{"compound": "hexagonal gallium(III) sulfide", "method": "evGW@r2SCAN", "calculated band gap [eV]": 3.8, "measured": "Ga2S3 (Cc): band gap 3.2 eV"}